DFT results

With r²SCAN, we obtain for Ag16Be7PdGe8S32 (C2, no. 5) a modulus of elasticity in shear of 20 GPa and an elastic modulus of 55 GPa.

With r²SCAN, we obtain for LaNiGa (P21/c) a modulus of elasticity in shear of 25 GPa and an elastic modulus of 66 GPa.

Calculations on LuOsB2 (Pnma) with r²SCAN yield a modulus of elasticity in shear of 142 GPa and an elastic modulus of 354 GPa.

Calculations on InSnTe (R-3m, no. 166) with r²SCAN yield a modulus of elasticity in shear of 12 GPa and an elastic modulus of 30 GPa.